First-principles data

Crystal, Space group, Method, Result
CaIrPdGe2, "I-4m2, tetragonal", DFT-r2SCAN, electric field gradient Vzz at Ir -9.47 ×10²¹ V/m²; asymmetry parameter of the electric field gradient at Ir 0.00
SrCaIr2Si2, "P4mm, tetragonal", DFT-r2SCAN, electric field gradient Vzz at Ir 6.50 ×10²¹ V/m²; asymmetry parameter of the electric field gradient at Ir 0.36; absolute value of eQV_zz/h at the iridium nucleus 128 MHz; highest NQR transition frequency for Ir 65.5 MHz
Mg2PtBi, "P4/mmm, tetragonal", DFT-r2SCAN, electric field gradient Vzz at Pt 9.73 ×10²¹ V/m²; asymmetry parameter of the electric field gradient at Pt 0.00
La3IrPt2Sn3, P-62m, DFT-r2SCAN, electric field gradient Vzz at Ir 3.77 ×10²¹ V/m²; asymmetry parameter of the electric field gradient at Ir 0.00
Ni2RuPt, P4/mmm, DFT-r2SCAN, electric field gradient Vzz at Ru -0.50 ×10²¹ V/m²
NbVAu, P-1, DFT-r2SCAN, electric field gradient Vzz at Au 13.6 ×10²¹ V/m²; asymmetry parameter of the electric field gradient at Au 0.86; absolute value of eQV_zz/h at the gold nucleus 179 MHz; highest NQR transition frequency for Au 100 MHz
BaSc2Pt2, "I4/mmm, tetragonal", DFT-r2SCAN, electric field gradient Vzz at Pt -28.1 ×10²¹ V/m²; asymmetry parameter of the electric field gradient at Pt 0.00
TiAgAu, P4/nmm, DFT-r2SCAN, electric field gradient Vzz at Au -20.0 ×10²¹ V/m²; asymmetry parameter of the electric field gradient at Au 0.00; absolute value of eQV_zz/h at the gold nucleus 264 MHz; highest NQR transition frequency for Au 132 MHz